Calculated properties

Q: What does a mean-field microkinetic model on r2SCAN+rVV10//rev-vdW-DF2 (worse than guessing on published processes) give for thermal ALD of Ru on Ru(10-15) from Ru(PhEt)(chd), then NH3 (doses: 10 Pa for 2 s then 100 Pa for 10 s, with 5 s purges, PhEt: ethylbenzene, chd: 1,3-cyclohexadiene) (remark: this model missed its lab check; every site acts as a step edge in the model; the precursor already loosens a ligand as it lands; the model has no sink for the precursor's carbon, so any that stays limits growth; unlimited, CVD-like growth from an endless supply of gas, with solid C favoured)?
A: The net Ru deposition per ALD cycle at 200 °C is 0.65 atoms/nm².